With MACE-MPA-0 (machine-learned potential), we obtain for tetragonal Ti4LaCa2NaO12 in P-42m (+1.6% (100) biaxial strain, out-of-plane dimension fixed) a strain energy of 7.707 meV/atom and an avg. in-plane stress (+ = tension) of 6.375 GPa. Calculations on cubic Cu4NH in P-43m ((001)-plane biaxial strain: +2.4%) with PBE+D3 yield a strain energy of 1.631 meV/atom and an avg. in-plane stress (+ = tension) of 1.162 GPa. With PBE, we obtain for rhombohedral indium gallium oxide In3GaO6 in R3 (under +1.2% shear between [0001] and [11-20]) a strain energy of 0.325 meV/atom and a shear component of the stress tensor of 0.697 GPa. With rev-vdW-DF2, we obtain for orthorhombic tungsten molybdenum silicide W2MoSi6 in C222 ((001)-plane biaxial strain: +1%) a strain energy of 3.246 meV/atom and an avg. in-plane stress (+ = tension) of 3.853 GPa. Calculations on orthorhombic cesium copper bromide CsCu2Br3 in Cmcm (-3.6% (001) biaxial strain, out-of-plane dimension fixed) with PBE yield a strain energy of 6.206 meV/atom and an avg. in-plane stress (+ = tension) of -0.929 GPa. With PET-OMat-S (machine-learned potential), we obtain for KCs3BrICl2 in P4/mmm (+1.5% shear strain between [001] and [100]) a strain energy of 0.111 meV/atom and a shear component of the stress tensor of 0.053 GPa. With rigid-ion Morse (force field), we obtain for orthorhombic barium titanium oxide (+2.4% (001) biaxial strain, out-of-plane dimension fixed) (remark: doubtful) a strain energy of 17.16 meV/atom and an avg. in-plane stress (+ = tension) of 8.431 GPa. With PBE, we obtain for α-gallium(III) arsenate in P3121 ((11-20)-plane biaxial strain: -3%) a strain energy of 6.694 meV/atom and an avg. in-plane stress (+ = tension) of -2.292 GPa. Calculations on tetragonal lanthanum iron phosphide LaFe2P2 in I4/mmm ((001)-plane biaxial strain: +0.8%) with MACE-MPA-0 (machine-learned potential) yield a strain energy of 1.389 meV/atom and an avg. in-plane stress (+ = tension) of 1.792 GPa. With PET-MAD-S 1.6 (machine-learned potential), we obtain for trigonal gallium aluminum nitride Ga3AlN4 in P3m1 ((0001)-plane biaxial strain: +3%) a strain energy of 25.76 meV/atom and an avg. in-plane stress (+ = tension) of 11.80 GPa. Calculations on HgTe in P3221 (-1.5% uniaxial strain along [1-100]) with PBEsol yield a strain energy of 0.731 meV/atom and a stress along the uniaxial loading direction (positive for tension) of -0.512 GPa. Calculations on trigonal niobium molybdenum nitride NbMoN2 in P-3m1 (+2.4% (10-10) biaxial strain, out-of-plane dimension fixed) with PET-MAD-S 1.6 (machine-learned potential) yield a strain energy of 27.15 meV/atom and an avg. in-plane stress (+ = tension) of 16.93 GPa. Calculations on Ba2SrZr2SnO9 in P3m1 (+2% biaxial strain in the (0001) plane) with PBE (remark: doubtful) yield a strain energy of 9.771 meV/atom. Calculations on V2SeS in Pmmn (+0.8% biaxial strain in the (010) plane) with PET-OMAD-S (machine-learned potential) yield a strain energy of 1.219 meV/atom and an avg. in-plane stress (+ = tension) of 1.699 GPa. Calculations on monoclinic Co-Ag-Al compound Co2Ag2Al3 in Cm (uniaxial strain ∥ [001]: -2%) with PET-OMat-S (machine-learned potential) yield a strain energy of 1.671 meV/atom and a stress along the uniaxial loading direction (positive for tension) of -1.921 GPa. With MACE-MPA-0+D3(BJ) (machine-learned potential), we obtain for alpha-beryllium dichloride ((100)-plane biaxial strain: +2%) a strain energy of 2.357 meV/atom and an avg. in-plane stress (+ = tension) of 0.786 GPa. Calculations on hexagonal Mo-Sn compound MoSn2 in P6222 ((0001)-plane biaxial strain: +1.6%) with PBEsol yield a strain energy of 7.385 meV/atom and an avg. in-plane stress (+ = tension) of 3.724 GPa. Calculations on ZB indium monophosphide ((001)-plane biaxial strain: -1.5%) with PBE yield a strain energy of 3.427 meV/atom and an avg. in-plane stress (+ = tension) of -1.347 GPa. With PET-MAD-S 1.6 (machine-learned potential), we obtain for trigonal Mo3TiCN3 in P3m1 (under +2.25% shear between [1-100] and [0001]) a strain energy of 2.705 meV/atom and a shear component of the stress tensor of 3.898 GPa. Calculations on a sheet of MnBi2Te4 (+3% biaxial strain in its plane) with SevenNet-l3i5 (machine-learned potential) yield a strain energy of 7.759 meV/atom and a mean in-plane 2D stress (positive = tensile) of 1.758 N/m. Calculations on orthorhombic Ta-W-Mo compound TaWMo in Fmm2 (+1.6% (001) biaxial strain, out-of-plane dimension fixed) with EAM (force field) yield a strain energy of 14.66 meV/atom and an avg. in-plane stress (+ = tension) of 8.583 GPa. With PBEsol, we obtain for tetragonal SrSbP in P4/nmm ((001)-plane biaxial strain: +0.8%) a strain energy of 1.419 meV/atom and an avg. in-plane stress (+ = tension) of 1.008 GPa. Calculations on monoclinic Mo4SSe3Te4 in Pm (uniaxial strain ∥ [010]: -1.6%) with rev-vdW-DF2 yield a strain energy of 2.718 meV/atom and a stress along the uniaxial loading direction (positive for tension) of -2.406 GPa. With PET-OMat-S (machine-learned potential), we obtain for VAl in P-6m2 (+3% biaxial strain in the (0001) plane) a strain energy of 22.72 meV/atom and an avg. in-plane stress (+ = tension) of 7.608 GPa. Calculations on trigonal Ag-Pd compound AgPd in P3m1 ((11-20)-plane biaxial strain: -1.2%) with PET-OMat-S (machine-learned potential) yield a strain energy of 2.611 meV/atom and an avg. in-plane stress (+ = tension) of -2.081 GPa. Calculations on monoclinic Cd7SSe2Te4 in Cm ((001)-plane biaxial strain: -0.8%) with SevenNet-0 (machine-learned potential) yield a strain energy of 0.393 meV/atom and an avg. in-plane stress (+ = tension) of -0.251 GPa. With rev-vdW-DF2, we obtain for orthorhombic molybdic oxide (MoO3) in Cmcm (under uniaxial strain of +2.4% in the [001] direction, other dimensions fixed) a strain energy of 6.141 meV/atom and a stress along the uniaxial loading direction (positive for tension) of 6.861 GPa. Calculations on Ni2GeSi in P21/m (+1.6% biaxial strain in the (100) plane, other dimensions held) with PBEsol (remark: doubtful) yield a strain energy of 6.407 meV/atom. With rev-vdW-DF2, we obtain for cubic SnOS in P213 (uniaxial strain ∥ [110]: +1%) (remark: doubtful: it includes the strain energy of another functional's geometry) a strain energy of 0.563 meV/atom. With PET-OMat-S (machine-learned potential), we obtain for LaSb2 in Cmce (+1.2% biaxial strain in the (001) plane) a strain energy of 3.048 meV/atom and an avg. in-plane stress (+ = tension) of 1.290 GPa. With CHGNet 0.3.0 (machine-learned potential), we obtain for LiMg in P-6m2 (+0.75% biaxial strain in the (10-10) plane) a strain energy of 0.231 meV/atom and an avg. in-plane stress (+ = tension) of 0.235 GPa. With rev-vdW-DF2, we obtain for orthorhombic aluminium thiophosphate (AlPS4) in I222 (+2.4% (001) biaxial strain, out-of-plane dimension fixed) a strain energy of 5.522 meV/atom and an avg. in-plane stress (+ = tension) of 1.574 GPa.